First-principles data

PBEsol+DMFT run on Pd10Mn (001) in C2/m, No. 12, 5.9 Å film finished: largest lasting magnetic moment of any d shell in the paramagnetic regime = 4.082 μ_B, maximum equal-time d-shell moment = 4.160 μ_B
PBEsol+DMFT run on Co9Nb2Ta in R-3m, No. 166 finished: largest lasting magnetic moment of any d shell in the paramagnetic regime = 0.244 μ_B, maximum equal-time d-shell moment = 1.733 μ_B, quasiparticle mass enhancement = 1.506
PBEsol+DMFT run on MoWAu4 in Amm2 finished: largest lasting magnetic moment of any d shell in the paramagnetic regime = 0.366 μ_B, maximum equal-time d-shell moment = 1.851 μ_B, quasiparticle mass enhancement = 1.134
PBEsol+DMFT run on PtSn2TiSe8 in P3m1, No. 156, neutral Se vacancy defect (site 7 of 8), 36-atom cell finished: largest lasting magnetic moment of any d shell in the paramagnetic regime = 0.039 μ_B, maximum equal-time d-shell moment = 1.446 μ_B
PBEsol+DMFT run on AlTiLaGe2 in I-4m2, No. 119 finished: largest lasting magnetic moment of any d shell in the paramagnetic regime = 0.282 μ_B, maximum equal-time d-shell moment = 1.653 μ_B, quasiparticle mass enhancement = 1.135
PBEsol+DMFT run on RuFeScCP in Cmc2_1, No. 36 finished: largest lasting magnetic moment of any d shell in the paramagnetic regime = 0.225 μ_B, maximum equal-time d-shell moment = 1.709 μ_B, quasiparticle mass enhancement = 1.221
PBEsol+DMFT run on Ir3Fe in P4/mmm, No. 123, Be substitutional on Fe, 1 in 8 finished: largest lasting magnetic moment of any d shell in the paramagnetic regime = 1.098 μ_B, maximum equal-time d-shell moment = 2.129 μ_B
PBEsol+DMFT run on ScMnPt2 in I4/mmm, (100) surface, 8.2 Å film finished: largest lasting magnetic moment of any d shell in the paramagnetic regime = 4.176 μ_B, maximum equal-time d-shell moment = 4.237 μ_B
PBEsol+DMFT run on Fe3Co4 in R-3m finished: largest lasting magnetic moment of any d shell in the paramagnetic regime = 2.361 μ_B, maximum equal-time d-shell moment = 2.648 μ_B
PBEsol+DMFT run on HfCrCN in Cm, No. 8, neutral N vacancy defect, 32-atom cell finished: largest lasting magnetic moment of any d shell in the paramagnetic regime = 2.599 μ_B, maximum equal-time d-shell moment = 2.949 μ_B
PBEsol+DMFT run on MnScGe (001) in P4/nmm, No. 129, 13.4 Å film finished: largest lasting magnetic moment of any d shell in the paramagnetic regime = 2.268 μ_B, maximum equal-time d-shell moment = 2.807 μ_B
PBEsol+DMFT run on NiSe2V2O10 in P-1, No. 2, neutral O vacancy defect (site 5 of 5), 30-atom cell finished: largest lasting magnetic moment of any d shell in the paramagnetic regime = 1.871 μ_B, maximum equal-time d-shell moment = 1.916 μ_B
PBEsol+DMFT run on BiMnO3 in Pnma, (100) surface, 8.4 Å film finished: largest lasting magnetic moment of any d shell in the paramagnetic regime = 3.916 μ_B, maximum equal-time d-shell moment = 3.995 μ_B
PBEsol+DMFT run on La3MnFeSb3O14 in R-3m finished: largest lasting magnetic moment of any d shell in the paramagnetic regime = 4.835 μ_B, maximum equal-time d-shell moment = 4.851 μ_B
PBEsol+DMFT run on GaCoV3Se8 in R3m, No. 160, neutral antisite Ga on the Se sublattice (next to 1 Co, 1 Ga and 2 V), 26-atom cell finished: largest lasting magnetic moment of any d shell in the paramagnetic regime = 0.935 μ_B, maximum equal-time d-shell moment = 2.024 μ_B
PBEsol+DMFT run on K2RuBr6 in Fm-3m finished: largest lasting magnetic moment of any d shell in the paramagnetic regime = 1.760 μ_B, maximum equal-time d-shell moment = 2.151 μ_B
PBEsol+DMFT run on Ir4RuSc6 in Immm, No. 71 finished: largest lasting magnetic moment of any d shell in the paramagnetic regime = 0.068 μ_B, maximum equal-time d-shell moment = 1.410 μ_B, quasiparticle mass enhancement = 1.010
PBEsol+DMFT run on NiPt3, (100)-oriented film, about 8 Å thick, with V for the outermost Ni finished: largest lasting magnetic moment of any d shell in the paramagnetic regime = 0.572 μ_B, maximum equal-time d-shell moment = 2.007 μ_B, quasiparticle mass enhancement = 1.313
PBEsol+DMFT run on In5RhSc in P4/mmm, No. 123 finished: largest lasting magnetic moment of any d shell in the paramagnetic regime = 0.017 μ_B, maximum equal-time d-shell moment = 1.112 μ_B
PBEsol+DMFT run on AgPd6Fe2, (001)-oriented film, about 8 Å thick (on the ordered crystal's own axes), with Co for the outermost Fe finished: largest lasting magnetic moment of any d shell in the paramagnetic regime = 1.981 μ_B, maximum equal-time d-shell moment = 2.066 μ_B
PBEsol+DMFT run on AlRuMg2 in Cmcm, No. 63 finished: largest lasting magnetic moment of any d shell in the paramagnetic regime = 0.070 μ_B, maximum equal-time d-shell moment = 1.296 μ_B, quasiparticle mass enhancement = 1.082
PBEsol+DMFT run on AlCoMn2 in F-43m, No. 216, Li substitutional on Mn (next to 4 Co and 4 Mn), 1 in 16 finished: largest lasting magnetic moment of any d shell in the paramagnetic regime = 3.199 μ_B, maximum equal-time d-shell moment = 3.445 μ_B
PBEsol+DMFT run on half-Heusler NiErSb (110) in F-43m, No. 216, 8.8 Å film finished: largest lasting magnetic moment of any d shell in the paramagnetic regime = 0.043 μ_B, maximum equal-time d-shell moment = 0.958 μ_B
PBEsol+DMFT run on V2Mo2S4TeSe3 in Pm finished: largest lasting magnetic moment of any d shell in the paramagnetic regime = 0.574 μ_B, maximum equal-time d-shell moment = 1.862 μ_B, quasiparticle mass enhancement = 1.539
PBEsol+DMFT run on ordered Ta0.25Nb0.75Co2 in P3m1, No. 156 finished: largest lasting magnetic moment of any d shell in the paramagnetic regime = 0.391 μ_B, maximum equal-time d-shell moment = 1.766 μ_B
PBEsol+DMFT run on InNi2CoSb in P-6m2, No. 187, neutral Sb vacancy defect, 30-atom cell finished: largest lasting magnetic moment of any d shell in the paramagnetic regime = 1.138 μ_B, maximum equal-time d-shell moment = 1.705 μ_B
PBEsol+DMFT run on Zn5PdSc2 in P2_1/m, No. 11 finished: largest lasting magnetic moment of any d shell in the paramagnetic regime = 0.000 μ_B, maximum equal-time d-shell moment = 0.686 μ_B
PBEsol+DMFT run on SnIn2Rh2, (10-10)-oriented film, about 8 Å thick (on the ordered crystal's own axes) finished: largest lasting magnetic moment of any d shell in the paramagnetic regime = 0.055 μ_B, maximum equal-time d-shell moment = 1.139 μ_B, quasiparticle mass enhancement = 1.081
PBEsol+DMFT run on RhMnHf2 in P4/mmm, No. 123 finished: largest lasting magnetic moment of any d shell in the paramagnetic regime = 0.104 μ_B, maximum equal-time d-shell moment = 1.732 μ_B, quasiparticle mass enhancement = 1.125
PBEsol+DMFT run on ScFe4Si2 in P42/mnm, neutral Si vacancy, 28-atom cell finished: largest lasting magnetic moment of any d shell in the paramagnetic regime = 1.242 μ_B, maximum equal-time d-shell moment = 2.079 μ_B
PBEsol+DMFT run on Al2MnFe in P4/mmm, No. 123 finished: largest lasting magnetic moment of any d shell in the paramagnetic regime = 2.363 μ_B, maximum equal-time d-shell moment = 2.815 μ_B
PBEsol+DMFT run on ordered Hf0.25Zr0.25Ti0.5N in R-3m, No. 166, O substitutional on N (next to 3 Hf and 3 Ti), 25% O finished: largest lasting magnetic moment of any d shell in the paramagnetic regime = 0.189 μ_B, maximum equal-time d-shell moment = 1.479 μ_B